{"compound": "2×1 reconstructed Si0.5Ge0.5(100) surface, each dimer atom bearing one H, with Cl substituted for H at a density of 6.5 per square nanometre", "system": "recoil ejection of GeCl from the surface, whole GeCl group kicked along the outward surface normal, 3 Ge–Si bonds to the surface, group's Ge atom 2.09 Å below the topmost atom, 1.22 nm² cell, 0 K", "method": "HSE06 on r2SCAN geometries", "remark": "not checked against measurements", "frozen-atom removal energy (to take neutral GeCl far away with every atom frozen) [eV]": 5.47}
{"compound": "gaseous MgH(OMe)", "system": "name: hydrido(methoxo)magnesium", "method": "binary-encounter-Bethe (BEB) theory on G0W0 levels//ωB97X-D3(BJ)", "remark": "not checked against measurements", "electron energy at the peak of the ionization cross section [eV]": 68}
{"compound": "the second transition state in the aqueous cleavage of the Si-O bond of Si(OH)2F-OSiH3 (a cluster model of SiO2) by water", "system": "no further explicit waters, etchant at 1 mol/L, associative path; at this point: Si-O breaks and H transfer", "method": "B3LYP-D4/C-PCM", "Si-O distance (bond to the leaving group) [Å]": 1.890, "magnitude of the imaginary frequency [cm-1]": 1344}
{"compound": "SiF3-Si(SiH3)2GeH3/F⁻ etch reaction (SiGe cluster model, Si-Si bond breaking, aqueous)", "system": "plus 3 explicit H2O, etchant conc. 1 M, proceeding associatively", "method": "ωB97M-V/C-PCM//B3LYP-D4", "remark": "this method missed its lab check; the vibrations don't confirm a saddle", "Gibbs energy barrier at 25 °C (largest rise from the reactants or any minimum reached first) [kJ/mol]": 34.9, "log10 of the Eyring rate per bond in s⁻¹ (25 °C, 1 mol/L of etchant)": 6.7}
{"compound": "Ti-O bond breaking by F⁻(aq) in TiO2 modeled as a Ti(OH)F2-OTi(OH)3 cluster", "system": "3 additional explicit H₂O, etchant at 1 mol L⁻¹, path starting with binding of the new group at the metal center", "method": "LC-ωPBE-D3(BJ)/SMD//B3LYP-D4", "remark": "this method missed its lab check; the metal has fewer neighbors than in many solids, so may react far more easily than its film; the metal may hold too few waters; ωB97M-V's barriers on metals are below measured ones; forms with a further bridge, which can be much lower, were left out", "Gibbs energy barrier at 25 °C (largest rise from the reactants or any minimum reached first) [kJ/mol]": 37.7, "log10 of the Eyring rate per bond in s⁻¹ (25 °C, 1 mol/L of etchant)": 6.2}
{"compound": "bixbyite indium sesquioxide", "system": "(V_{O}–V_{In}) defect complex, In site with O coordination number 6 and average bond distance 2.19 Å, supercell moment 1 μB for charge +2, 0 μB for charge +1", "method": "r2SCAN", "remark": "one charge is never the lowest (negative U); a lower electronic state was found; such barriers missed their lab check, and real ones can be far lower", "classical capture barrier from the configuration-coordinate curves (electron capture at charge +2) [eV]": 0.03, "Marcus capture barrier (electron capture at charge +2) [eV]": 0.01}
{"compound": "Pd in place of one Si atom in the top plane of the Si-terminated Mo3Si(110) surface", "method": "BEEF-vdW on rescaled rev-vdW-DF2 geometries", "remark": "the same calculation in rev-vdW-DF2 missed its lab check on pure metals", "substitution energy (Pd taken from solid Pd, Si returned to solid Si) [eV]": 1.19, "segregation energy (from the like site 3.2 Å deep, negative if this site is favored) [eV]": -0.32}
{"compound": "monoclinic zirconium oxide", "space_group": "P21/c, No. 14", "system": "(Mg_{Zr}–F_{O}) defect complex, charge -1, on the O site with 3 Zr at 2.05 to 2.16 Å, atom: Mg with 6 O at 2.02 to 2.51 Å and 1 F at 2.17 Å, part of the defect", "method": "r2SCAN ΔSCF", "remark": "such values missed their lab check, which had only other elements; the frozen core may make Mg's shifts 10 to 20% too large", "core-level Mg 2p binding-energy shift (relative to Mg on Zr's site at charge -2) [eV]": 0.39, "initial-state part of the Mg 2p shift (relative to Mg on Zr's site at charge -2) [eV]": 0.35, "final-state (screening) part of the Mg 2p shift (relative to Mg on Zr's site at charge -2) [eV]": 0.04}
{"compound": "triclinic ordered GeSe0.75S0.25", "space_group": "P-1, No. 2", "system": "point defect Re_{Ge}, ordered alloy, Wyckoff position 2i with 1 S and 2 Se neighbors at an average distance of 2.53 Å", "method": "G₀W₀@r2SCAN + r2SCAN+rVV10 relaxation energies", "remark": "spin-orbit coupling matters here, and is left out; less sure for a partly filled d or f shell; not converged with the cell's size; not checked against measurements", "transition level above valence band (0/-1) [eV]": 0.61}
{"compound": "gas-phase reaction MgCp(SiH3) → MgCp + SiH3", "method": "a collision-limit estimate on PBE0-D3(BJ)", "remark": "not checked against measurements", "log10 of an upper bound on the high-pressure rate constant in s⁻¹ (200 °C)": -9.9, "log10 of an upper bound on the high-pressure rate constant in s⁻¹ (300 °C)": -5.1, "log10 of an upper bound on the high-pressure rate constant in s⁻¹ (400 °C)": -1.7}
{"compound": "oxidation of the Si-Si bond of SiH(OH)2-SiH3 (Si cluster model) by H2O2(aq) with F⁻(aq)", "system": "microsolvated by 3 additional waters, 1 M etchant with its components preassociated, oxidation via a stepwise route", "method": "LC-ωPBE-D3(BJ)/SMD//B3LYP-D4", "remark": "this method missed its lab check", "Gibbs energy barrier at 25 °C (largest rise from the reactants or any minimum reached first) [kJ/mol]": 81.6, "log10 of the Eyring rate per bond in s⁻¹ (25 °C, 1 mol/L of preassociated etchant)": -1.5}
{"compound": "a single W adatom at an A step (with a square microfacet) of Cu(111)", "method": "transition-state theory on r2SCAN+rVV10", "remark": "this method missed its lab check on barriers; the adatom is metastable, as it's lower once it enters or rearranges the surface; the prefactor is assumed, and may be tenfold off; only a scale, as the barrier is under 3 kT", "rate per path of descending the step by exchange (25 °C) [s⁻¹]": 1.4e+11, "rate per path of descending the step by exchange (100 °C) [s⁻¹]": 2.2e+11, "rate per path of descending the step by exchange (250 °C) [s⁻¹]": 3.5e+11, "rate per path of descending the step by exchange (400 °C) [s⁻¹]": 4.6e+11}
{"compound": "rutile SnO2", "space_group": "P42/mnm", "system": "F on O's site next to N on O's site, charge +1, spin 1/2, about C2v symmetry, nucleus: F with 3 Sn at 2.16 to 2.24 Å, part of the defect, 2.66 Å from the atom with the most spin", "method": "r2SCAN on HSE06 geometries", "net spin on the atom (in its Voronoi cell) [electrons]": -0.003}
{"compound": "cubic gallium(III) antimonide", "space_group": "F-43m, No. 216", "system": "recoil event initiated on the gallium sublattice, 144-atom simulation box at 0 K, one trajectory at recoil energy 15.7 eV, 4 bonded Sb neighbours, knock-on along [-1 -0.72 0.65] at 11° to the direction towards one of them, Sb atom 2.6 Å forward along the recoil axis and 0.5 Å off it", "method": "PBEsol on r2SCAN geometries", "remark": "not checked against measurements", "energy stored in the relaxed damage [eV]": 4.83}
{"compound": "(100) surface of β-ZrF4 with one ZrF4 unit added", "system": "ligand transfer F* + SOCl2 → Cl* + SOFCl, which hands Cl to the added Zr atom (originally bonded to 6 F), 1.54 nm^2 surface supercell", "method": "RPBE//r2SCAN+rVV10", "remark": "r2SCAN+rVV10 missed its lab check on barriers; a higher saddle may lie on the way; the barrier may be largely the molecule's release from another site", "activation barrier (from the adsorbed state) [eV]": 0.59, "transition-state energy (relative to the separated reactants) [eV]": 1.10, "reverse barrier (from the adsorbed products) [eV]": 0.41, "overall barrier (largest rise from any state to a later one, desorption included) [eV]": 1.10}
{"compound": "the reaction Al(C2H5)3* → Al(C2H5)2* + C2H5* on Al/Sc-terminated Al3Sc(111) precovered with 5.2 C2H5 per nm²", "system": "1.16 nm² cell", "method": "harmonic transition-state theory on r2SCAN+rVV10//rev-vdW-DF2", "remark": "the same calculation in rev-vdW-DF2 missed its lab check on clean surfaces' barriers; the layer rearranges into a higher form than its reference, and a lower one may exist; may be too fast, as any rise to the separated fragments isn't counted", "log10 of the forward rate constant in s⁻¹ (200 °C)": -11.3, "log10 of the forward rate constant in s⁻¹ (300 °C)": -7.7, "log10 of the forward rate constant in s⁻¹ (400 °C)": -5.1, "log10 of the reaction probability per collision from the gas (300 °C, if the layer doesn't block it)": -19.9}
{"compound": "SiCl2I(a) → SiClI(a) + Cl(a) on CoSi2(110)-Co/Si", "method": "RPBE//rev-vdW-DF2", "remark": "not checked against measurements", "reaction energy (each species adsorbed separately) [eV]": 0.21}
{"compound": "amorphous indium gallium zinc oxide with an atomic ratio of In:Ga:Zn = 1:1:4", "system": "O atom (bonded to 1 In and 3 Zn; 3.87 Å from the defect) at interstitial H (charge -1; as a hydroxyl; nearest metals Zn at 2.5 Å, In at 2.6 Å, Zn at 2.9 Å, In at 2.9 Å and Zn at 3.4 Å)", "method": "r2SCAN", "remark": "not checked against measurements; a learned potential made the glass; metals trap two of the electrons, and in HSE06 such forms are almost never as stable as charge +1; includes a lasting rearrangement of the glass; without the cell's charged background, about 0.2 eV higher per unit of positive charge; with the core hole its sign may differ", "initial-state O 1s binding-energy shift (relative to its element's mean in the defect-free film) [eV]": -0.03, "initial-state O 1s binding-energy shift (relative to the same atom without the defect) [eV]": -0.23}
{"compound": "Si(111)-(2×2) adatom/rest-atom model + 5.9 HBr/nm² (adsorbed on the bare surface)", "system": "1.53 nm^2 surface supercell", "method": "rev-vdW-DF2//r2SCAN+rVV10", "remark": "a rebuilt layer, which a real surface needn't reach; r2SCAN+rVV10 missed its lab check on level shifts", "shift of the vacuum level from the unmodified surface (against the potential deep in the slab) [eV]": 0.45}
{"compound": "Nb2O5 with an amorphous structure", "system": "reaction Nb-O + CH3OH → Nb-OCH3 + H-O of one molecule with one Nb-O bond, for one 2.05 Å Nb–O bond chosen for its low-energy transition state, attacked Nb coordinated by 6 O, leaving O by 2 Nb, Nb–O–Nb angle 135°", "method": "rev-vdW-DF2 on r2SCAN+rVV10 geometries", "remark": "not checked against measurements; a learned potential made the glass; the search is unsure in glasses with a metal", "energy of the molecule beside the bond before it reacts (relative to the free gas and the empty glass) [eV]": -0.68}
{"compound": "SiBr2I on the Sc/Si-terminated ScSi(010) surface (c < a < b setting)", "method": "r2SCAN+rVV10//rev-vdW-DF2", "remark": "the same calculation in rev-vdW-DF2 missed its lab check; some starts fell apart, so it may be short-lived", "formation energy (against HBr(g), SiH4(g), HI(g) and H2(g)) [eV]": -5.09}
{"compound": "gas-phase reaction between SiH2I2 and SiHCl yielding the insertion product SiH2ClSiHI2", "method": "ωB97X-D3(BJ)", "activation entropy at 298 K and 1 bar (from separated reactants, singlet path) [J/(mol K)]": -164.3, "zero-point contribution to the activation enthalpy (from separated reactants, singlet path) [kJ/mol]": 1.8}
{"compound": "cubic purple gold", "space_group": "Fm-3m, No. 225", "system": "point defect Zr_{Al}", "method": "optB86b-vdW on r2SCAN geometries", "remark": "not checked against measurements", "solution energy (against bulk Zr and bulk Al) [eV]": 0.68}
{"compound": "aqueous-phase deprotonation reaction [Co(C5H7O2)(H2O)4]²⁺ → [Co(C5H7O2)(OH)(H2O)3]⁺ + H⁺", "system": "ligand, in any protonation state: acetylacetonate", "method": "ωB97M-V/SMD//B3LYP-D4 with no outer waters and a literature proton hydration energy", "remark": "this method missed its lab check; the method's mean absolute error on like measurements is 4.1 log units", "pKa at 25 °C": -1.3, "standard Gibbs energy of reaction at 25 °C [kJ/mol]": -7.5}